First-principles data

HfO2 (Pca21), La on Hf's site, charge 0, spin 1/2, about C1 symmetry | HSE06 (remark: a lower, rearranged state exists; the electron may be partly the host's own) | spin population summed over all Hf atoms -0.02 electrons | spin population summed over all La atoms 0.03 electrons | spin population summed over all O atoms 0.99 electrons